According to r²SCAN+rVV10, Si(OEt)4 adsorbed on hydroxylated monoclinic HfO2(-111), with 2.3 terminal OH, 2.3 bridging OH and 2.3 H2O per nm² (adsorbed as the whole molecule, 0.76 per square nanometre) has an E<sub>def</sub>(surface) of 0.33 eV, a deformation energy of the adsorbate of 0.36 eV, an E<sub>int</sub> between the deformed adsorbate and surface of -2.08 eV and a nonlocal dispersion contribution to the adsorption energy of -0.83 eV. According to G₀W₀@r²SCAN + r²SCAN relaxation energies, an Y dopant on a Si site in tetragonal ordered Ge<sub>0.25</sub>Si<sub>0.75</sub> (P-4m2, tetragonal) (ordered alloy, Wyckoff 2g, site coordination 2 Si + 2 Ge, d<sub>avg</sub> = 2.38 Å) (remark: a charge may not be stable; less sure for a partly filled d or f shell; not converged with the cell's size; not checked against measurements) has a (0/+) level relative to the valence band maximum of 0.36 eV and a (-/0) level relative to the valence band maximum of 0.42 eV. At the HSE06 ΔSCF on r²SCAN geometries level, an In atom (neighbours O at 2.07, 2.12, 2.15 and 2.28 Å; H at 1.89 Å; nearest metal Ga at 3.14 Å; 1.89 Å from the defect) at interstitial H (charge -1; as H on metal; nearest metals In at 1.9 Å, In at 2.0 Å, Ga at 3.2 Å, Ga at 3.3 Å and Ga at 3.4 Å) in amorphous form of InGaZnO<sub>4</sub> (remark: not checked against measurements; a learned potential made the glass; usually not the lowest form at this charge; includes a lasting rearrangement of the glass; without the cell's charged background, about 0.2 eV higher per unit of positive charge) shows an In 3d XPS binding energy shift vs. the mean over In atoms in the defect-free film of 0.24 eV. At the r²SCAN-D4//ωB97X-D3(BJ) level, gaseous ZnMe(OAc) (name: (acetato)(methyl)zinc) (remark: not checked against measurements; the ion is at best metastable) shows an adiabatic electron affinity (EA_a) of 0.08 eV and a vertical electron detachment energy of the anion of 1.16 eV. According to LAK ΔSCF on r²SCAN geometries, an In atom (with a share of the trapped electrons; neighbours O at 2.15, 2.16, 2.16, 2.33 and 2.37 Å; nearest metal Zn at 2.76 Å; 2.1 Å from the defect) at an O vacancy (charge 0; the missing O was bonded to 2 In and 2 Zn; nearest metals Zn at 1.7 Å, In at 1.8 Å, In at 2.1 Å, Zn at 2.9 Å and Zn at 3.5 Å) in amorphous In-Zn oxide (In:Zn = 1:2) (remark: not checked against measurements; a learned potential made the glass; it may ionize in a larger cell) has an In 3d XPS binding energy shift vs. the mean over In atoms in the defect-free film of -0.24 eV. According to r²SCAN+rVV10, the reaction O-H* + MoOCl4 → O-MoOCl3* + HCl at a full inhibitor layer of aniline (bound by aniline + OH* → C6H6N* + H2O; 4.5 per nm²), less one molecule per cell, on a-Al<sub>2</sub>O<sub>3</sub> with an OH site density of 7.2 sites/nm² (in-plane cell area 1.11 nm²) (remark: not checked against measurements; one patch of a glass that a learned potential made; the slab has a lower form) has a net reaction energy with reactants and products at infinite separation of 0.89 eV. According to r²SCAN with HSE06 band edges, a S dopant on a N site in orthorhombic Si<sub>2</sub>ON<sub>2</sub> (Cmc2<sub>1</sub>, orthorhombic) (under the most favourable growth conditions for the dopant, Δμ_S = -1.14 eV and Δμ_N = -2.3 eV relative to the elemental phases) (remark: not converged with the cell's size; not checked against measurements) has a formation energy E<sub>f</sub> of the defect with charge +1 for a Fermi level at the top of the valence band of -0.69 eV, a formation energy E<sub>f</sub> of the defect with charge 0 for a Fermi level at the top of the valence band of 4.42 eV, a formation energy E<sub>f</sub> of the defect with charge -1 for a Fermi level at the top of the valence band of 8.62 eV, a formation energy E<sub>f</sub> of the defect with charge -2 for a Fermi level at the top of the valence band of 14.21 eV and an energy of defect formation with the Fermi level at the gap centre of 2.61 eV. According to PBE0-D3(BJ) on r²SCAN+rVV10 geometries, the reaction Si-O + HF → Si-F + H-O of one molecule with one Si-O bond in amorphous Si<sub>4</sub>O<sub>5</sub>N<sub>2</sub> network (single typical site: bond length 1.59 Å, Si under attack with 4 O neighbors, departing O with 2 Si neighbors and a bond angle of 128°) (remark: a learned potential made the glass; the attacked bond doesn't fully break) has a calculated Γ-point band gap of the product supercell of 6.76 eV. At the RPA+rSE@PBEsol//r²SCAN+rVV10 level, H<sub>2</sub>S adsorbed on hydroxylated rutile SnO<sub>2</sub>(110), with 4.7 terminal OH and 4.7 bridging OH per nm² (adsorbed as the whole molecule, 0.78 per square nanometre) (remark: not checked against measurements; depends on the slab's thickness) shows an adsorption energy, negative when adsorption is favourable of -0.36 eV. According to r²SCAN+rVV10, the reaction BuSH → SH* + C4H9* (BuSH = butanethiol) on bare TiN(100) slab (in-plane cell area 1.16 nm²) (remark: not checked against measurements) has a reaction energy to the adsorbed products, relative to the separated reactants of -1.64 eV. According to B2GP-PLYP-D3(BJ)//ωB97X-D3(BJ), the dissociative attachment process e + SiH<sub>2</sub>Cl<sub>2</sub> → H + SiHCl<sub>2</sub>⁻ in the gas phase (remark: not checked against measurements) has a thermochemical threshold E<sub>th</sub>(0 K) of 1.55 eV. At the r²SCAN+rVV10 with HSE06 band edges level, a Si interstitial defect in cubic ZnTe (F-43m, cubic) (remark: a lower state may be missing) shows a ZPL for capture of a valence-band hole (initial charge state +1) of 1.18 eV, a relaxation energy E<sub>rel</sub> (hole capture, initial charge +1) of 0.32 eV, a mean phonon energy E<sub>ph</sub> for capture of a hole by the +1 charge state of 16 meV, a lower bound on the HR factor for hole capture at charge +1 of 19.4, a classical activation barrier to radiationless hole capture at a centre of charge +1 of 0.59 eV and a FWHM at 300 K of the luminescence from hole capture by a centre of charge +1 of 0.31 eV. At the r2SCAN level, a Ti interstitial defect in 4H-SiC (in the energetically most favorable arrangement on its migration route) (remark: not checked against measurements) shows a defect relaxation volume in charge state +2 at E<sub>F</sub> = E<sub>VBM</sub> of 13.0 Å3 and a V<sub>rel</sub> (q = +2, E<sub>F</sub> = CBM) of 13.7 Å3. At the r²SCAN+rVV10//rev-vdW-DF2 level, the reaction 15 AlH3(N(CH3)3)(g) + 2 IrF6(g) → Ir2Al9(s) + 6 AlHF2(g) + 15 N(CH3)3(g) + 39/2 H2(g) (remark: this method missed its lab check, putting depositions too far uphill) shows a reaction energy from total electronic energies of -30.20 eV, a Gibbs reaction energy at 200 °C, all gases at 1 bar each of -45.57 eV, a Gibbs reaction energy at 300 °C, all gases at 1 bar each of -48.53 eV and a Gibbs reaction energy at 400 °C, all gases at 1 bar each of -51.51 eV. According to LC-ωPBE-D3(BJ)/SMD//B3LYP-D4, the aqueous cleavage of the B-O bond of [B(OH)F2-OSiH3]⁻ (a cluster model of borosilicate glass) by acid hydrolysis with H3O⁺ (3 further explicit waters, etchant at 1 mol/L, dissociative path) (remark: this method missed its lab check; no saddle was found, so a constrained structure stands in for it) has a ΔG‡(TS2) with respect to the separated reactants for B–O bond formation at 25 °C of 63.7 kJ/mol. According to RPBE//rev-vdW-DF2, the reaction CHNH2* → NH2* + CH* on Mo(321) (remark: not checked against measurements) has a reaction energy with each species adsorbed separately of -1.53 eV. According to PBE0-D3(BJ)//ωB97X-D3(BJ), the gas-phase ion-pair formation e⁻ + GaMe(NH2)2 → Ga(NH2)2⁺ + CH3⁻ + e⁻ (remark: not checked against measurements) has a thermochemical threshold E<sub>th</sub>(0 K) of 9.95 eV. At the r²SCAN with semicore states level, an O atom (bonded to 1 In and 3 Zn at 1.93 to 2.14 Å) in amorphous In-Zn oxide (In:Zn = 1:5) (defect-free, quenched sample 2) (remark: such values missed their lab check; a learned potential made the glass) shows a ¹⁷O NMR quadrupolar coupling parameter C_Q of 1.62 MHz. According to r²SCAN ΔSCF on r²SCAN+rVV10 geometries, a C atom (in C5CrO5; bonded to O and Cr) of reacted Cr(CO)6 (split into C5CrO5 (on Cu) and CO (on Cu)) on clean (111) surface of copper (at a coverage of 1.14/nm²) (remark: not checked against measurements; other products may be lower) has an initial-state part of the C 1s shift (relative to C bonded to O and Cr in gaseous Cr(CO)6, after adding the adsorbate-free surface's work function) of -0.26 eV. According to r²SCAN on rescaled PBEsol geometries, a freestanding [2-1-10]-oriented nanowire, 0.61 nm in diameter, of hexagonal Co (P6<sub>3</sub>/mmc, hexagonal) (periodic cell containing 7 atoms) has a maximum atomic magnetic moment of 2.06 μ_B, a minimum atomic magnetic moment m<sub>min</sub> (negative when opposite to the largest moment) of 1.90 μ_B and a net total of the atom-resolved magnetic moments (7-atom cell) of 13.87 μ_B. According to ωB97M-V/SMD//B3LYP-D4, the reaction of H<sub>3</sub>PO<sub>4</sub> with GaF<sub>2</sub>(H<sub>2</sub>O)–OGa(OH)<sub>2</sub>(H<sub>2</sub>O) (model compound for Ga<sub>2</sub>O<sub>3</sub>) that cleaves the Ga–O linkage in aqueous solution (with 3 extra explicit water molecules and 1 M etchant, route where the new group first attaches to the metal) (remark: this method missed its lab check; includes the metal's uptake of water; the metal may hold too few waters; forms with a further bridge, which can be much lower, were left out) has a ΔE<sub>elec</sub> of the product complex vs. separated reactants of -109.3 kJ/mol. At the r2SCAN level, host-network oxygen near the interface of a-InGa<sub>3</sub>Zn<sub>2</sub>O<sub>8</sub> covered by a-Al<sub>2</sub>O<sub>3</sub> (6.5 Å into the amorphous InGa3Zn2O8 from interface 2, total charge +1, reaction: O-H → H on another O, sought towards the channel's middle) (remark: one path at one site in one model; the reactants have a lower arrangement; not checked against measurements) shows a ΔE‡ (forward) of 0.19 eV and an energy of reaction (final minus initial state) of -0.24 eV. At the LAK on r²SCAN geometries level, a Ga atom (bonded to 4 O; to 5 O without the defect; 3.12 Å from the defect) at interstitial H (charge -1; as a hydroxyl; nearest metals Ga at 2.5 Å, In at 2.6 Å, Ga at 2.7 Å, Ga at 3.0 Å and Ga at 3.1 Å) in indium gallium oxide (amorphous, 1 In per 5 Ga) (remark: such values missed their lab check; a learned potential made the glass; metals trap two of the electrons, and in HSE06 such forms are almost never as stable as charge +1; the sign means little, as η is near 1) shows a gallium-71 quadrupolar coupling C_Q of -25.4 MHz. At the r2SCAN level, an O atom (bonded to 2 In and 1 Ga; 2.93 Å from the defect) at an O vacancy (charge +2; the missing O was bonded to 2 In and 1 Zn; nearest metals In at 2.6 Å, In at 2.6 Å, Zn at 2.9 Å, Ga at 3.1 Å and In at 3.5 Å) in amorphous In-Ga-Zn oxide (In:Ga:Zn = 3:1:1) (remark: not checked against measurements; a learned potential made the glass; includes a lasting rearrangement of the glass; without the cell's charged background, about 0.2 eV higher per unit of positive charge; with the core hole its sign may differ) shows a ΔE<sub>B</sub>(O 1s, initial state) with respect to the pristine-film O average of 0.27 eV and an initial-state O 1s core-level binding energy shift relative to the same atom in the defect-free structure of -0.01 eV. At the CCSD(T)//ωB97X-D3(BJ) level, the gas-phase ion-pair formation e⁻ + BMe(NH2) → BMe⁺ + NH2⁻ + e⁻ (remark: not checked against measurements) shows a thermochemical threshold E<sub>th</sub>(0 K) of 12.58 eV. According to harmonic transition-state theory on rev-vdW-DF2, the elementary step PF<sub>2</sub>* + * → PF* + F* on Rh(111) (remark: this method missed its lab check on barriers) has a log₁₀ of the forward rate constant k<sub>f</sub> (s⁻¹) at 200 °C of 4.5, a log₁₀ of the forward rate constant k<sub>f</sub> (s⁻¹) at 300 °C of 6.0, a log₁₀ of the forward rate constant k<sub>f</sub> (s⁻¹) at 400 °C of 7.0 and a 300 °C reverse rate constant per site at unit coverages, log10(k/s⁻¹) of 8.8. According to ωB97M-V/C-PCM//B3LYP-D4 with no outer waters and a literature proton hydration energy, the aqueous half-reaction [VO2Cl2]⁻ + H2O + e⁻ ⇌ [VOCl2(OH)2]²⁻ (remark: the same calculation in ωB97M-V/SMD missed its lab check) has a standard reduction potential vs. SHE of 0.39 V. According to ωB97X-D3(BJ), gaseous Ni(C2H4)(CO) (name: carbonyl(ethylene)nickel) has a stockholder (Hirshfeld) charge on Ni of 0.07 e, a Hirshfeld partial charge on the coordinated ethylene of -0.02 e and a Hirshfeld charge on the CO ligand of -0.05 e. At the a mean-field microkinetic model on r²SCAN+rVV10//rev-vdW-DF2 (worse than guessing on published processes) level, thermal ALD of Ru on Ru(0001) using Ru(CH<sub>2</sub>CHCHCH<sub>2</sub>)(CO)<sub>3</sub> and HCOOH (doses: 10 Pa for 2 s then 100 Pa for 10 s, with 5 s purges) (remark: this model missed its lab check; the precursor already loosens a ligand as it lands; the model has no sink for the precursor's carbon, so any that stays limits growth; self-limited growth) shows a net Ru GPC at 400 °C of 4.0 atoms/nm². At the rev-vdW-DF2 level, the reaction CoCl2* + SiI3* → CoCl* + SiClI3* on Si-terminated CoSi2(111) (remark: this method missed its lab check; further bonds break past the saddle; the top lies below the separated reactants or products) shows an energy barrier measured from the isolated adsorbed reactants of 0.89 eV. According to r2SCAN, a freestanding 0.75-nm-thick (101)-oriented thin film of tetragonal Al<sub>2</sub>Cu (I4/mcm, tetragonal) (atomic layers: 12, termination: Al on Cu (both surfaces), as-cut outer layer spacing: 0.34 Å, adsorbate: H (ordered, top surface), coverage: 4.3 atoms/nm², temperature: 300 K, current direction: [010]) (remark: not checked against measurements) has a ballistic Landauer conductance per width of 4.66 G₀/nm, a ballistic conductance per unit cross-sectional area of 0.482 ×10¹⁵ S/m², a Sharvin conductance per unit area relative to the bulk value of 0.519, a fraction of bulk conductivity at the same constant scattering time of 0.303 and a ballistic conductance normalised by that of the bare film for the same transport direction of 0.717. According to r²SCAN-D4//ωB97X-D3(BJ), the gas-phase dissociative electron attachment e⁻ + 4-MeC6H4NH2 → C7H8N⁻ (SMILES Cc1ccc([NH])cc1) + H (parent molecule: 4-methylaniline) (remark: not checked against measurements) has a thermochemical threshold E<sub>th</sub>(0 K) of 2.25 eV.